crystal  space group  system  method  remark  result
4H-SiC  -  B_Si–C_Si complex, 4H polytype, charge 0, spin 1/2, on the quasi-cubic site of Si and the quasi-cubic site of Si, about C1 symmetry, nucleus: Si with 4 C at 1.88 to 1.92 Å, 4.31 Å from the atom with the most spin  r²SCAN on HSE06 geometries  -  Voronoi spin population of the atom 0.013 electrons
β-Ga2O3  C2/m  Ge on Ga's site next to interstitial O, charge 0, spin 1/2, on the Ga site with 4 O at a mean 1.84 Å, about C1 symmetry, nucleus: Ga with 6 O at 1.93 to 2.07 Å, 2.89 Å from the atom with the most spin  hybrid DFT (HSE06)  this charge is never the stable one  ⁶⁹Ga quadrupole coupling constant -12.0 MHz; quadrupolar asymmetry parameter ηQ 0.45; Voronoi spin population of the atom -0.004 electrons; integrated s spin density inside the atomic PAW sphere -0.001 electrons; Np↑ − Np↓ in the atom's PAW sphere -0.003 electrons; integrated d spin density inside the atomic PAW sphere -0.001 electrons
W(110)-(2×1)-O (θ = 1/2, 3-fold hollow sites)  -  surface W atom (bonded to 2 O and 10 W, and to In of the adsorbate; 1.2 Å below the adsorbate-free surface's top heavy atom) beside the adsorbed product of the step InMe3 → InMe2* + Me*, 0.88 nm⁻² coverage  r²SCAN on r²SCAN+rVV10 geometries  the product may have lower forms  Bader effective charge of tungsten in the ground state 0.60 e; QTAIM charge of W in the presence of the core hole, including the hole's charge 0.03 e
clean Ir(111)  -  band of the Ir-H stretch of IrH bonded to 9 Ir and Si (one mode per cell) at the reacting site before the step SiH2Cl* → SiH2* + Cl* (earlier: SiH2Cl2 dissociates at its bond to Cl), supercell cross-section 1.0 nm²  rev-vdW-DF2  such values missed their lab check in r2SCAN+rVV10; one H had left the Si atom beforehand, which the equation doesn't show  harmonic vibrational frequency 2097 cm-1
clean Ta(110)  -  ordered monolayer of the phosphonic acid C6H7O3P (R-PO(OH)2 → RPO3* + H2, R = phenyl), coverage 3.72 molecules nm⁻², 2 per surface cell  BEEF-vdW on rev-vdW-DF2 geometries  not checked against measurements  reaction energy per molecule relative to the uncoated surface and gas-phase molecules (negative = favorable) -3.96 eV; work function Φ of the uncoated substrate 5.01 eV
polar orthorhombic (Pca21) Hf0.5Zr0.5O2 with Y on 12.5% of the cation sites and compensating vacancies on 3.12% of the O sites  -  epitaxially strained to the (111) plane of the polar phase at -2% biaxial strain, in its own lowest-energy orientation, single Hf14Zr14Y4O62 SQS  DFT (r2SCAN)  not checked against measurements  energy referenced to the polar Pca21 film -0.3 meV per formula unit
hydroxylated α-Al2O3(0001) with 5.1 μ1-OH and 5.1 μ-OH per nm²  -  etch step *Al + *OH + HBr(g) → *Al-Br + H2O(g) (HBr turning OH into H2O), supercell cross-section 1.37 nm²  r²SCAN+rVV10  not checked against measurements; a barrierless path may exist; a higher saddle may lie on the way; other bonds change too; the saddle covers only a later part of the step  Ea from the start of the path 0.10 eV; ΔE‡ measured from the separated reactants -0.88 eV
(101)-oriented alpha-cristobalite SiO2 with 4.9 Q3 Si-OH surface sites per nm²  -  band of the Si-O stretch of OH bonded to Hf and Si (one mode per cell) at the reacting site after the step Hf-O-H* + GaMe3 → Hf-O-GaMe2* + CH4 (earlier: HfCl4 binds at O-H and loses Cl as HCl, then H2O replaces the grafted group's Cl with OH, releasing HCl (three times)), supercell cross-section 1.6 nm²  rev-vdW-DF2  such values missed their lab check in r2SCAN+rVV10; the product may have lower forms  harmonic vibrational frequency 816 cm-1
2×1-reconstructed Si(001), otherwise H-terminated  -  reaction H2Se(g) → SeH* + H* (dissociative adsorption) at neighbouring atoms of two dimers in one row (bare Si and bare Si), periodic surface cell, 2.36 nm²  r²SCAN+rVV10  -  zero-point energy correction to the adsorption energy before reaction 0.07 eV; zero-point energy correction to the reaction energy from the separated reactants to the product 0.08 eV
interstitial H near the interface of amorphous SiO2 on monolayer MoS2  -  0.4 Å into the monolayer MoS2 from interface 1, bonded to 1 O at charge +1, bonded to 1 H at charge -1, Fermi level at the VBM of monolayer MoS2, against H2 molecules  HSE06+D3(BJ)  one site in one model; not checked against measurements  ΔEf, charge state 0 1.51 eV
otherwise H-covered Ge(110)  -  reaction GeH3Cl(g) → GeH3* + Cl* (dissociative adsorption) at two bonded surface atoms (bare Ge and bare Ge), 1.36 nm² cell  r²SCAN+rVV10  -  Ge–Ge distance for the bond formed in the reaction, in the product 2.43 angstrom; new Cl-Ge bond length in the product 2.21 angstrom
clean Co(0001)  -  surface Co atom (bonded to 9 Co, and to Se of the adsorbate; 0.1 Å above the adsorbate-free surface's top heavy atom; one of 3 alike) beside reacted H2Se (split into Se (on Co) and 2 × H (on Co)), 1.19 nm⁻² coverage  r²SCAN on r²SCAN+rVV10 geometries  other products may be lower  Bader effective charge of cobalt in the ground state 0.06 e; QTAIM charge of Co in the presence of the core hole, including the hole's charge -0.06 e; local spin moment ms(Co) in the ground state 1.76 μ_B; Co atomic spin moment (core-hole state) 0.43 μ_B